{"compound": "VFe2Co", "space_group": "P4/mmm, tetragonal", "method": "r2SCAN", "σ_abs/V for a small spherical nanoparticle in water at λ = 400–700 nm [μm²/μm³]": 8.8, "σ_abs/V for a small spherical nanoparticle in water at λ = 700–1350 nm [μm²/μm³]": 5.3}
{"compound": "Sc2Ni3CuSi4", "space_group": "P-4m2, tetragonal", "method": "r2SCAN", "reflectivity (450 nm) [%]": 47, "reflectivity (550 nm) [%]": 45, "reflectivity (633 nm) [%]": 42, "reflectivity (650 nm) [%]": 42}
{"compound": "Mg3Nb6O11", "space_group": "P-3m1", "method": "HSE06", "calculated VBM–CBM gap [eV]": 1.2}
{"compound": "NaInSnF6", "space_group": "P4_2nm, tetragonal", "method": "HSE06", "calculated smallest direct band-gap energy Eg,dir [eV]": 4.88, "calculated energy gap including spin-orbit interaction [eV]": 4.81, "calculated direct gap Eg,dir with spin-orbit coupling included [eV]": 4.86}
{"compound": "MnIrZn2", "space_group": "I4/mmm, tetragonal", "method": "r2SCAN", "real part of the dielectric function at 633 nm": 6.3, "ε″(633 nm)": 18}
{"compound": "C15H15NO4S", "space_group": "P-1, triclinic", "method": "r²SCAN+rVV10 shifted to the HSE06 gap", "long-wavelength limit of the optical refractive index n∞": 1.75, "electronic contribution to the dielectric constant": 3.05, "refractive index at 589 nm": 1.79, "zero-frequency electronic birefringence Δn(0)": 0.184, "optical birefringence at 589 nm": 0.211, "Abbe number": 22}
{"compound": "cubic Rb2TiF6", "method": "r2SCAN", "splitting of the top two valence bands [eV]": 0.00}
{"compound": "BaPt2S4", "space_group": "P2_1/m, monoclinic", "method": "r2SCAN", "hydrostatic pressure coefficient of the energy gap [meV/GPa]": -19.3, "calculated hydrostatic deformation potential of the gap (dE_g/dlnV) [eV]": 1.03, "calculated volume deformation potential of the minimum direct band gap [eV]": -0.12, "bulk modulus under hydrostatic loading [GPa]": 53.1}
{"compound": "IrGaSn", "space_group": "I4/mmm, tetragonal", "method": "r2SCAN", "Sn 5s PDOS per atom integrated over occupied states": 1.3, "centroid of the occupied Sn 5s PDOS (EF = 0) [eV]": -8.15, "Sn 5p PDOS per atom integrated over occupied states": 2.5, "centroid of the occupied Sn 5p PDOS (EF = 0) [eV]": -4.21}
{"compound": "Cr2Pd4Pt3", "space_group": "C2/m", "method": "r2SCAN", "ΔEf [eV atom⁻¹]": -0.2}
{"compound": "NiRh4", "space_group": "I4/m, tetragonal", "method": "r2SCAN", "magnetic moment per atom [Bohr magnetons per atom]": 0.3}
{"compound": "CaTaNi10", "space_group": "Pmmm, orthorhombic", "method": "r2SCAN", "Ta 5d PDOS per atom integrated over occupied states": 3.9, "centroid of the occupied Ta 5d PDOS (EF = 0) [eV]": -3.10, "Ni 3d PDOS per atom integrated over occupied states": 8.9, "centroid of the occupied Ni 3d PDOS (EF = 0) [eV]": -2.11}
{"compound": "LaPt4Al", "space_group": "Cmmm", "method": "r2SCAN", "reflectivity (450 nm) [%]": 54, "reflectivity (550 nm) [%]": 58, "reflectivity (633 nm) [%]": 59, "reflectivity (650 nm) [%]": 59}
{"compound": "Y2MoO5", "space_group": "Pnma, orthorhombic", "method": "r²SCAN+U", "Pugh's ratio B/G": 1.81, "longitudinal speed of sound [km s⁻¹]": 7.31, "S-wave velocity VS [km s⁻¹]": 4.13, "mean acoustic wave velocity [km s⁻¹]": 4.59, "Debye temperature [K]": 608, "minimum lattice thermal conductivity [W/mK]": 1.7}
{"compound": "C14H16N2O2S", "space_group": "P-1, triclinic", "method": "r²SCAN+rVV10", "Pugh's ratio B/G": 1.79, "longitudinal speed of sound [km s⁻¹]": 4.07, "S-wave velocity VS [km s⁻¹]": 2.30, "mean acoustic wave velocity [km s⁻¹]": 2.56, "Debye temperature [K]": 367, "minimum lattice thermal conductivity [W/mK]": 1.1}
{"compound": "La2AcGaN4", "space_group": "Cmcm, orthorhombic", "method": "r2SCAN", "energy above the convex hull [meV atom⁻¹]": 58, "cohesive energy (E_coh) [eV atom⁻¹]": 5.40, "density ρ [g/cc]": 7.59, "E_form (SOC) [eV atom⁻¹]": -1.228}